With B3LYP-D4/C-PCM with no outer waters, we obtain for aqueous [Co(C4H2O4)(H2O)5] (octahedral, quartet, ligand bound by 1 carboxyl O; ligand, in any protonation state: maleate) a d(Co–O_carboxyl) of 2.067 Å, a shortest Co–OH2 bond length of 2.128 Å and a longest Co–O(aqua) distance of 2.148 Å.

With r2SCAN+rVV10, we obtain for the reaction Ga(CH3)3(g) → Ga(CH3)2* + CH3* (dissociative adsorption) at the two atoms of one dimer (bare Ge and bare Ge) on otherwise hydrogen-terminated Ge(001) 2x1 surface (2.56 nm² cell) (remark: this method missed its lab check on barriers; no saddle was found; the barrier from the intact adsorbed state is unknown) an energy barrier measured from the start of the path of 0.00 eV.

Calculations on gaseous ZrH2Cl (name: chlorodihydridozirconium) with CCSD(T)//ωB97X-D3(BJ) (remark: not checked against measurements; a structure keeps a stray imaginary mode) yield an ionisation energy (vertical) of 7.91 eV, an AIE of 7.49 eV and a vertical first electron affinity of 0.84 eV.

With r2SCAN+rVV10, we obtain for the reaction [S]* + Hf(NMe2)4 → NMe2* + [S]Hf(NMe2)3* (Hf(NMe2)4 = tetrakis(dimethylamido)hafnium) at a full inhibitor layer of benzenethiol (bound by PhSH → C6H5* + S* + ½ H2; 2.0 per nm²) on pristine W(110) (1.48 nm² cell) (remark: not checked against measurements) a ΔE$_{r}$ for forming the adsorbed products from the non-interacting reactants of -0.51 eV and a reaction energy from the separated reactants to the separated products of 3.24 eV.

With HSE06 ΔSCF on r2SCAN+rVV10 geometries, we obtain for a surface Hf atom (bonded to 6 O, and to Cl of the adsorbate; 1.9 Å below the adsorbate-free surface's top heavy atom; one of 2 alike) beside intact adsorbed MoOCl4 on surface-hydroxylated m-HfO$_{2}$($\bar{1}$11) (2.3 OH_t and 2.3 OH_br per nm²) (coverage 0.76 per nm²) (remark: its lab check passed, but had no case like this; partly dissociated, with a bond stretched by over 18%; a bond of the surface opens; less sure for a transition metal in a compound) a Hf 4f7/2 relative binding energy (substrate line set to zero) of -0.06 eV.

With transition-state theory on optB88-vdW//r2SCAN+rVV10, we obtain for MoO2Br2 adsorbed on a full inhibitor layer of bis(dimethylamino)dimethylsilane (bound by SiMe2(NMe2)2 + H* → SiC4H12N* + C2H7N; 1.8 per nm²) on amorphous Al$_{2}$O$_{3}$ with 7.2×10¹⁴ OH/cm² (1.11 nm² cell) (remark: not checked against measurements; one patch of a glass that a learned potential made; the slab has a lower form; with estimated vibrations) an Arrhenius activation energy E$_{a}$,des for desorption of the intact molecule, T = 400 °C of 1.19 eV, a decadic logarithm of the molecular desorption rate constant in s⁻¹ at 250 °C of 6.1, a decadic logarithm of the molecular desorption rate constant in s⁻¹ at 400 °C of 8.6 and a decadic logarithm of the molecular desorption rate constant in s⁻¹ at 550 °C of 10.3.

Calculations on the electron-induced loss of a singly charged chlorine cation from gas-phase TeCl$_{3}$ leaving neutral TeCl$_{2}$ and 2 free electrons with CCSD(T)//ωB97X-D3(BJ) (remark: not checked against measurements) yield a thermodynamic threshold (T = 0 K) of 14.40 eV.

Calculations on the gas-phase reaction SbH2(OtBu) → SbH + tBuOH with ωB97M(2)//PBE0-D3(BJ) (remark: not checked against measurements) yield a reaction enthalpy change, ΔH$_{rxn}$ (298 K) of 93.6 kJ/mol.